DFT results

WC gives Cs₂KHS₂O₈ (space group C2/m) (remark: doubtful: it includes the strain energy of another functional's geometry) an enthalpy of formation of -1.78 eV per atom. LDA predicts that Cs3RbSe2 (space group Fmmm) (remark: doubtful: it includes the strain energy of another functional's geometry) has an energy difference ΔE with respect to the P4̄m2 ordered configuration of -1.191 meV/atom. PBEsol predicts that intermetallic Rh₂NiCuAl₄ (space group Amm2) (P = 10 GPa) has a volume of 12.2 Å^3/atom. HSE06 gives Cs₂FeF₅ (cesium iron fluoride) (space group P4/mmm) a maximum site-projected spin moment of 4.322 μB. r2SCAN predicts that intermetallic LaIr₂Al₂ (space group I4/mmm) has a crystal density of 10.04 g cm⁻³, a nearest-neighbor distance averaged over all atoms of 2.630 Å, an a of 4.332 Å, a unit-cell edge length c of 10.17 Å and a mean bond length between the Al site and its 5 nearest neighbours of 2.519 Å. HSE06 predicts that W₃Se₂Te₄ (space group P6̄m2) (remark: doubtful: it includes the strain energy of another functional's geometry) has an enthalpy of formation of -0.26 eV per atom. HSE06 gives NbHfSTe₃ (space group P3m1) a DOS within ~0.2 eV of EF of 0.547 states/eV per atom. SevenNet-l3i5 (machine-learned potential) predicts that GaHfZr₂N₄ (gallium hafnium zirconium nitride) (space group P2/m) (remark: without LO-TO splitting) has an ω_max(Γ) of 530 1/cm. PBEsol predicts that ZnSnHg4S2Se4 (space group Cm) has a me* of 0.24 m_0. r2SCAN predicts that germania (space group P2₁/c) has a me* of 0.52 m_0. PBEsol gives Al4Ti3C6 (space group R-3m) an enthalpy of formation of -0.40 eV per atom. HISS gives La4Bi3Te (space group P2/c) (+1% biaxial strain in the (100) plane) a calculated band gap of 0.00 eV. HSE06 gives In₂AlP₂As (space group P3m1) ((0001) plane strained biaxially by -1.6%) a calculated min. direct gap of 1.395 eV, a hole effective mass mh* harmonically averaged over directions of 0.235 m_0, an E_strain of 6.288 meV/atom and a mean in-plane normal stress in the tension-positive convention of -2.530 GPa. PBEsol gives TaWCr₂C₄ (tantalum tungsten chromium carbide) (space group C2/m) (with the lattice vectors of TaWV₂C₄) a nearest-neighbor distance averaged over all atoms of 2.049 Å and a mean bond length between the Cr site and its 6 nearest neighbours of 2.090 Å. PBEsol gives Cs3KO8 (space group C2) a crystal density of 3.878 g cm⁻³, a nearest-neighbor distance averaged over all atoms of 1.821 Å, an a of 15.13 Å, a b of 4.575 Å, a unit-cell edge length c of 7.150 Å and a β (conventional cell) of 101.7 degrees. r²SCAN+rVV10 gives Sn₃Si₃C₄Ge₂ (space group P3m1) (P = 3 GPa) an a of 3.328 Å, a unit-cell edge length c of 20.26 Å, a crystal density of 5.414 g cm⁻³, a nearest-neighbor distance averaged over all atoms of 2.052 Å, a shortest bond length from Sn to its first coordination sphere of 2.073 Å and a longest Sn–neighbour distance in the first coordination sphere of 2.247 Å. rev-vdW-DF2 predicts that Ta₂MoTe₆ (tantalum molybdenum telluride) (space group P6̄m2) has a DOS within ~0.2 eV of EF of 0.648 states/eV per atom. r2SCAN predicts that intermetallic Co₇Ag (space group Fm3̄m) (with the lattice vectors of Rh₇Ag) has a DOS within ~0.2 eV of EF of 0.997 states/eV per atom, a spin polarization around the Fermi energy of -69.88 % and a maximum site-projected spin moment of 2.093 μB. r2SCAN predicts that Ti₂ZnN (titanium zinc nitride) (space group R3̄m) (+0.8% axial strain in the [11̄00] direction) has a calculated band gap of 0.00 eV. BEEF-vdW predicts that intermetallic Ti₇Ni₆ (space group R3̄m) ((0001) plane strained biaxially by -0.75%) has a DOS within ~0.4 eV of EF of 1.235 states/eV per atom. rVV10 predicts that intermetallic CoPd₄Zn (space group P4/mmm) has an enthalpy of formation of -0.18 eV per atom. r2SCAN predicts that intermetallic YNi₄SnAl₂ (space group R3̄m) (with the lattice vectors of YNi₄GaAl₂) has a calculated band gap of 0.00 eV. PBEsol gives Ag5HF4 (space group R-3m) a volume of 12.9 Å^3/atom. TASK predicts that intermetallic V₅W₃Pd₄ (space group I4mm) (ordered I4mm structure with 50% unlike-atom pairs) has a DOS within ~0.4 eV of EF of 0.704 states/eV per atom. PBEsol predicts that TiMo₅Ge₂ (titanium molybdenum germanide) (space group P4̄m2) (P = 8 GPa) has a calculated band gap of 0.00 eV. r2SCAN predicts that Ca₂SnPbAsP (space group P4mm) ((001) plane strained biaxially by +2%) has an a of 4.339 Å, a unit-cell edge length c of 8.979 Å, a crystal density of 5.028 g cm⁻³, a nearest-neighbor distance averaged over all atoms of 2.671 Å, a shortest bond length from As to its first coordination sphere of 2.640 Å and a longest As–neighbour distance in the first coordination sphere of 3.070 Å. PBEsol+SOC gives SrFe₂Se₆ (strontium iron selenide) (space group P3̄1m) (P = 1 GPa) (remark: doubtful: the cells may differ in a second way, such as a distortion that only some of them made, so their differences needn't come from the stated change) a magnetization M of 0.34 μB/atom. PBEsol gives CaH2 (space group Fm-3m) an optical reflectance for 589 nm light of 14.17 %, a refractive index n (λ = 589 nm) of 2.207, an Im(ñ) at 589 nm of 0.002, a refractive index n (λ = 193 nm) of 1.926 and an Im(ñ) at 193 nm of 0.867. PBEsol gives BaAg2MnSe4 (space group I222) a DOS within ~0.2 eV of EF of 0.357 states/eV per atom, a spin polarization around the Fermi energy of 76.99 % and a maximum site-projected spin moment of 3.115 μB. PBEsol predicts that Ga₅N₂P₂As (space group C2) (ordered C2 structure) (remark: doubtful: it relaxed to a cell whose proportions differ from the given one's by over 8%) has a volume of 16.5 Å^3/atom. SevenNet-0 (machine-learned potential) gives intermetallic MgV₄Co₅ (space group P4/mmm) a volume of 12.6 Å^3/atom. EV93 predicts that LaPd₃B (lanthanum palladium boride) (space group Pm3̄m) (with the lattice vectors of YbPd₃B) has a calculated band gap of 0.00 eV.